Calculations on ZrCaGe2O7 (space group C2) with r2SCAN+D3(BJ)-ATM (remark: doubtful: it includes the strain energy of another functional's geometry) yield an E_f of -2.71 eV/atom.
With PBEsol, we obtain for OsFrF6 (space group R-3m) an E_f of -2.16 eV/atom.
With r2SCAN, we obtain for Pd2P4S5O7 (space group P1) an E_f of -1.21 eV/atom.
Calculations on SrCd5O6 (space group C2/m) with PBEsol yield an E_f of -1.37 eV/atom.
Calculations on La2Cu3Ge (space group Pmm2) with HSE06 yield an E_f of -0.43 eV/atom.
With MS1, we obtain for HgZn4SSe4 (space group I-4m2) (remark: doubtful: it includes the strain energy of another functional's geometry) an E_f of -0.59 eV/atom.
Calculations on Sc2H2IBr3 (space group P3m1) with r2SCAN+D3(BJ) yield an E_f of -1.58 eV/atom.
Calculations on Al2RuTi3N2 (space group P3m1) with r2SCAN+SOC yield an E_f of -0.92 eV/atom.